Calculated properties

orthorhombic MoAu$_{5}$ [Cmmm, No. 65] / DFT (LDA) (remark: not the ground state) / electronic density of states near the Fermi level (within about 0.2 eV) 0.891 states/eV per atom / spin polarisation in the vicinity of the Fermi level -11.81 % / largest single-site spin moment (m$_{max}$) 1.356 Bohr magnetons
rhombohedral CaCu$_{2}$Ga [R$\bar{3}$m, No. 166] / DFT (r2SCAN) / electronic density of states near the Fermi level (within about 0.2 eV) 0.391 states/eV per atom / average band velocity magnitude at E$_{F}$ 7.649 10⁵ m/s / G$_{VRH}$ 33.22 GPa / E$_{VRH}$ 84.86 GPa / second-order elastic constant C$_{11}$ 168.8 GPa / second-order elastic constant C$_{12}$ 56.93 GPa
NiAg2CuO4 [P2/m], +0.5% biaxial strain in the (001) plane / DFT (PBEsol) / electronic density of states near the Fermi level (within about 0.2 eV) 0.551 states/eV per atom / spin polarisation in the vicinity of the Fermi level -20.24 % / largest single-site spin moment (m$_{max}$) 0.465 Bohr magnetons
tetragonal Sc$_{5}$Rh$_{4}$Cu [P4/mmm, No. 123] / DFT (PBEsol) / electronic density of states near the Fermi level (within about 0.2 eV) 0.436 states/eV per atom
cubic NbCoCu$_{4}$ [F$\bar{4}$3m, No. 216], (001)-plane biaxial strain: +3% / HSEsol (remark: doubtful: the average over energy may be far from the value at the Fermi level itself, and can even change the other way) / electronic density of states near the Fermi level (within about 0.2 eV) 0.174 states/eV per atom
NiAs-type PtSn [P6$_{3}$/mmc, No. 194] / BLYP / electronic density of states near the Fermi level (within about 0.2 eV) 0.383 states/eV per atom / average band velocity magnitude at E$_{F}$ 9.346 10⁵ m/s
trigonal Lu$_{3}$PBi$_{2}$ [P$\bar{3}$m1, No. 164], (0001)-plane biaxial strain: -0.75% / revTPSS / electronic density of states near the Fermi level (within about 0.2 eV) 0.232 states/eV per atom
orthorhombic Ag$_{5}$Cu$_{3}$ [Amm2, No. 38], uniaxial strain ε = +1.6% along [010] / DFT (r2SCAN) / electronic density of states near the Fermi level (within about 0.2 eV) 0.256 states/eV per atom / uniaxial normal stress (compression negative) 1.063 GPa
cubic ScNi$_{4}$Cu [F$\bar{4}$3m, No. 216] / DFT (LDA) / electronic density of states near the Fermi level (within about 0.2 eV) 1.032 states/eV per atom
monoclinic NiRh$_{7}$Pd$_{2}$ [C2, No. 5], (001)-plane biaxial strain: +1.6%, cell clamped out of plane / hybrid DFT (HSE06) / electronic density of states near the Fermi level (within about 0.2 eV) 0.538 states/eV per atom / spin polarisation in the vicinity of the Fermi level -57.37 % / largest single-site spin moment (m$_{max}$) 1.480 Bohr magnetons
orthorhombic NbAu$_{5}$ [Cmmm, No. 65] / DFT (LDA) / electronic density of states near the Fermi level (within about 0.2 eV) 0.887 states/eV per atom
tetragonal CdCoO$_{2}$ [P4/nmm, No. 129] / PBEsol+SOC (remark: not the ground state) / electronic density of states near the Fermi level (within about 0.2 eV) 0.768 states/eV per atom / largest single-site spin moment (m$_{max}$) 2.570 Bohr magnetons / largest magnitude of the atomic orbital moment μ$_{L}$ 0.248 Bohr magnetons
tetragonal ScAuIn$_{5}$ [P4/mmm, No. 123], uniaxial strain ε = -3% along [001] / WC / electronic density of states near the Fermi level (within about 0.2 eV) 0.454 states/eV per atom
Zr8MnNi [C2/m], -1.5% uniaxial strain along [010] / DFT (PBEsol) / electronic density of states near the Fermi level (within about 0.2 eV) 1.198 states/eV per atom / energy relative to the unstrained structure 1.836 meV/atom / uniaxial normal stress (compression negative) -2.062 GPa
tetragonal BaRh$_{2}$Bi$_{2}$ [I4/mmm, No. 139] / rev-vdW-DF2 / electronic density of states near the Fermi level (within about 0.2 eV) 1.002 states/eV per atom
tetragonal Ta$_{4}$Pt$_{5}$Pd [P4/mmm, No. 123] / PBEsol+SOC / electronic density of states near the Fermi level (within about 0.2 eV) 0.640 states/eV per atom
trigonal Ir$_{7}$RhNi$_{2}$ [P3m1, No. 156], uniaxial strain ∥ [0001]: +3%, transverse dimensions constant / r2SCAN+SOC (remark: doubtful: the average over energy may be far from the value at the Fermi level itself, and can even change the other way) / electronic density of states near the Fermi level (within about 0.2 eV) 1.396 states/eV per atom
monoclinic Au$_{4}$Ag$_{2}$Cd$_{3}$ [C2/m, No. 12], (010)-plane biaxial strain: -1.6% / hybrid DFT (HSE06) / electronic density of states near the Fermi level (within about 0.2 eV) 0.253 states/eV per atom
cubic YTiCl$_{6}$ [Fm$\bar{3}$m, No. 225] / SCAN+rVV10 / electronic density of states near the Fermi level (within about 0.2 eV) 0.750 states/eV per atom / spin polarisation in the vicinity of the Fermi level 100 % / largest single-site spin moment (m$_{max}$) 0.874 Bohr magnetons
In3GeBi [P21/m] / DFT (LDA) (remark: doubtful) / electronic density of states near the Fermi level (within about 0.2 eV) 0.463 states/eV per atom
rhombohedral Fe$_{5}$Co$_{2}$Pt [R3m, No. 160], (0001)-plane biaxial strain: +4.5%, cell clamped out of plane / DFT (r2SCAN) / electronic density of states near the Fermi level (within about 0.2 eV) 0.579 states/eV per atom / spin polarisation in the vicinity of the Fermi level -49.81 % / largest single-site spin moment (m$_{max}$) 3.182 Bohr magnetons / energy relative to the unstrained structure 63.44 meV/atom / average in-plane stress (tensile positive) 16.68 GPa
AuInSe2 [R-3m] / DFT (PBEsol) / electronic density of states near the Fermi level (within about 0.2 eV) 0.110 states/eV per atom / second-order elastic constant C$_{11}$ 56.66 GPa / second-order elastic constant C$_{12}$ 30.03 GPa / second-order elastic constant C$_{13}$ 45.87 GPa / second-order elastic constant C$_{33}$ 200.3 GPa / second-order elastic constant C$_{44}$ 3.05 GPa
tetragonal KAuF$_{4}$ [P4/mmm, No. 123] / r2SCAN+rVV10 / electronic density of states near the Fermi level (within about 0.2 eV) 0.155 states/eV per atom
hexagonal Ni$_{2}$Ge [P6$_{3}$/mmc, No. 194], uniaxial strain ε = -0.8% along [11$\bar{2}$0] / v2-sregTM / electronic density of states near the Fermi level (within about 0.2 eV) 0.604 states/eV per atom